Sr3PdGa10O20 (space group C2/m) by r²SCAN -> stiffness matrix element C46 1.7 GPa
C12H20N6O8S2Zn (space group C2/m) by r²SCAN+rVV10 shifted to the HSE06 gap -> long-wavelength limit of the optical refractive index n∞ 1.80, electronic contribution to the dielectric constant 3.23, index of refraction n for 589 nm light 1.88, double refraction at long wavelengths 0.608, Δn(589 nm) 0.752, absorption threshold for vertical transitions at α = 1 μm⁻¹ 3.04 eV
silver chromium diselenide (AgCrSe2) (space group R3m) by r²SCAN -> in-plane (ab) hole effective mass 1.5 m0, hole eff. mass (c direction) 4.2 m0
CaHgGe (space group P63mc) by r²SCAN -> closest Hg–Ge contact distance 2.73 Å, closest Ca–Ge contact distance 3.05 Å
GaAgP2Se6 (space group Pbca) by r²SCAN+rVV10 -> closest P–Se contact distance 2.14 Å, closest Ga–Se contact distance 2.40 Å, closest Ag–Se contact distance 2.60 Å
Np3RbO9 (space group P1) by r²SCAN+U -> mean atomic volume 17.8 Å³/atom
Co4Tm5Si14 (space group P21/c) by r²SCAN -> ħω_p 1.91 eV, Fermi velocity vF (rms) 2.80 ×10⁵ m/s, ρ0 × λ 42.4 ×10⁻¹⁶ Ω m², minimum plasma energy ħω_p 0.96 eV, largest principal plasma frequency 2.24 eV, resistivity × MFP along the best axis 29.3 ×10⁻¹⁶ Ω m²
Ta5TiC4 (space group C2/m) by r²SCAN -> mean imaginary dielectric constant ε₂ due to interband transitions at wavelengths of 800 to 2500 nm 30
CoPtGe2 (space group Pmc21) by r²SCAN -> optical dielectric constant (real part, 633 nm) 10, ε″(633 nm) 27
Na3K2CsBr6 (space group C2/m) by HSE06 -> calculated minimum vertical gap between the valence and conduction bands 5.35 eV, calculated E_gap with SO coupling 5.20 eV, calculated min. direct gap (incl. SOC) 5.20 eV
RuNbO4 (space group I41md) by r²SCAN -> Ru 4d electron count per atom (filled states) 6.2, occupied Ru 4d band center relative to the Fermi level -2.98 eV, Nb 4d electron count per atom (filled states) 2.6, occupied Nb 4d band center relative to the Fermi level -5.41 eV, O 2p electron count per atom (filled states) 4.8, occupied O 2p band center relative to the Fermi level -4.83 eV
Al2GaLa6 (space group Immm) by r²SCAN -> N(EF) 1.14 per eV per atom
ScW2Mo3 (space group P4/mmm) by r²SCAN -> calculated E_gap with SO coupling 0.00 eV
Mo3VTa4 (space group Pmmm) by r²SCAN -> Ta 5d electron count per atom (filled states) 3.9, occupied Ta 5d band center relative to the Fermi level -2.07 eV, V 3d electron count per atom (filled states) 3.8, occupied V 3d band center relative to the Fermi level -1.56 eV, Mo 4d electron count per atom (filled states) 5.4, occupied Mo 4d band center relative to the Fermi level -2.02 eV
Rb3P2Cl9 (space group P-3m1) by r²SCAN+rVV10 -> calculated minimum vertical gap between the valence and conduction bands 2.02 eV
Mo2CaO4 (space group Pnma) by r²SCAN+U -> modulus of elasticity in shear 72.4 GPa, modulus of elasticity 190 GPa, Poisson coefficient 0.31, ρ 5.89 g/cm^3, bulk modulus 166 GPa, universal elastic anisotropy (AU) 0.14